CoCp2 adsorbed on bare InP(110), associative (non-dissociative) adsorption at 0.68 nm⁻²; r2SCAN+rVV10; shortest bond from adsorbate C to surface In: 2.52 Å; largest-magnitude change in Co-C bond length on adsorption (signed): 0.058 Å; largest change in carbon-carbon bond length on adsorption: 0.031 Å